GaMe3 adsorbed on bare TiN(111), ending in Ti, undissociated, 1.08 molecules/nm² by vdW-DF2 (remark: at best metastable, as a reacted form is lower in r2SCAN+rVV10) → length of the shortest adsorbate-to-surface Ga-Ti bond 2.77 Å